Simulation summary

* triclinic C4H10Br2CuN10 [P-1], at 2 GPa: HSE06+D3(BJ) net magnetic moment μ 0.04 Bohr magnetons per atom
* rhombohedral CsMnF6 [R-3m]: AM05+SOC net magnetic moment μ 0.25 Bohr magnetons per atom